We ran optB88-vdW//rev-vdW-DF2 on c-BBB/Ru(10-15) (remark: the same calculation in rev-vdW-DF2 missed its lab check) and found that its formation energy (reference species: BH3(g), H2(g)) is -3.82 eV.
When the F_O defect in melt-quenched amorphous InGaZnO4 (quench rate: 3 K/ps) (mean over sites, EF = Ec, versus ½F2 and ½O2) is calculated with r²SCAN (remark: a learned potential made the glass; not checked against measurements; some sites trap no further electrons), the ΔEf (charge +1) is -0.93 eV.